Calculated properties

We ran PET-OMAD-S (machine-learned potential) on a (112̄0)-oriented surface of Hf₆AlN [R3̄] (8.3 Å thick) and found that its surface energy is 2.0 J/m2.
We ran DFT-LDA on the (11-20) surface of Ba2IrNiZn6 [R-3m] (9.9 Å film) (remark: doubtful: it includes the strain energy of another functional's geometry) and found that its surface energy is 1.4 J/m2.
We ran PET-OMat-S (machine-learned potential) on the (110) surface of SnMoO4 [I41md] (4.7 Å film) (remark: not the ground state) and found that its surface energy is 0.7 J/m2.
We ran rVV10 on a (110)-oriented surface of CaAlSi [I4₁md] (13.4 Å thick) (remark: doubtful: it includes the strain energy of another functional's geometry) and found that its surface energy is 1.0 J/m2.
When a (110)-oriented surface of In₂AsSb [Pmc2₁] (3.9 Å thick) is calculated with DFT (PBEsol), the surface energy is 0.4 J/m2.
When a (110)-oriented surface of chalcopyrite AgInSe₂ (4.3 Å thick) is calculated with DFT-LDA (remark: doubtful: it includes the strain energy of another functional's geometry), the surface energy is 0.4 J/m2.
When a (001)-oriented surface of Pt₈PdCu₂ [C2/m] (11.8 Å thick) is calculated with PET-OMAD-S (machine-learned potential), the surface energy is 2.1 J/m2.
We ran r2SCAN meta-GGA on a (110)-oriented surface of Ti₂CoCu [Fm3̄m] (4.2 Å thick) and found that its surface energy is 1.7 J/m2.
When a (110)-oriented surface of MgHN [Ama2] (8.8 Å thick) is calculated with mBEEF, the surface energy is 1.0 J/m2.
When a (110)-oriented surface of MoIr₂Al [P4/mmm] (4.0 Å thick) is calculated with DFT (PBEsol), the surface energy is 3.0 J/m2.
When a (101̄1)-oriented surface of CoNi [R3̄m] (8.5 Å thick) is calculated with N12 (remark: doubtful: it includes the strain energy of another functional's geometry), the surface energy is 2.5 J/m2.
We ran HSE06 hybrid DFT on a (112̄0)-oriented surface of TiPo [P6₃/mmc] (5.6 Å thick) (remark: doubtful: it includes the strain energy of another functional's geometry) and found that its surface energy is 0.4 J/m2.